First-principles data

Within PET-MAD-S 1.6 (machine-learned potential), TaMoSe4 (space group Cm) (remark: doubtful: it includes the strain energy of another functional's geometry) is found to have an enthalpy of formation of -0.84 eV atom⁻¹.
Experiment gives FePd (CuAuI type, P4/mmm) an ordered moment of 2.85 μB (for Fe). Within LDA, FePd (space group R-3m) is found to have a DOS within ~0.2 eV of EF of 0.962 states/eV per atom, an avg. Fermi velocity vF of 3.568 10⁵ m/s, a spin polarization near the Fermi level of -70.37 % and a largest local spin magnetic moment μ_spin of 2.953 μ_B.
Within MACE-MPA-0 (machine-learned potential), trigonal ordered Hf1.5Zr1.5O (space group P321) is found to have an enthalpy of formation of -1.44 eV atom⁻¹.
orthorhombic HgAg5ScZr (space group Amm2) was studied in PBEsol, where its DOS within ~0.4 eV of EF equals 0.678 states/eV per atom and its ZrScHg6–ZrScAg6 mixing energy (P-6m2 endmembers as reference) equals -13.83 meV/atom.
CsKBr2 (space group P4/mmm) was studied in PBE, where its calculated band gap equals 3.82 eV.
cubic CoN (space group F-43m) was studied in PW91, where its DOS within ~0.2 eV of EF equals 0.752 states/eV per atom and its avg. Fermi velocity vF equals 4.858 10⁵ m/s.
Within PBEsol, Te substituting for S in Ni2SeS (space group P3m1) (1 in 9) is found to have a length of lattice vector a of 3.557 Å, a lattice constant c of 5.121 Å, a mean distance between the dopant and its 6 nearest neighbours of 2.557 Å and a relative change in volume per atom of 2.005 %.
Within PBEsol, a neutral O vacancy (site 1 of 3) in orthorhombic ordered Sn0.75Ge0.25O2 (space group Immm) (24-atom cell, chemical potentials of the pure elements) is found to have a ΔEf of 4.06 eV.